With TASK, we obtain for O vacancy with added H near the amorphous SiO2/amorphous InGaZnO4 interface (model 2) (3.2 Å from interface 1 on the amorphous InGaZnO4 side) (remark: one site in one model; a metastable level in HSE06; the glass itself may hold the carrier; the passivant doesn't stay bonded at the defect; includes a wider rearrangement of the stack; the same calculation in HSE06 missed its lab check) an ε(+2/+1) − E_VBM, a-InGaZnO4 of 0.46 eV.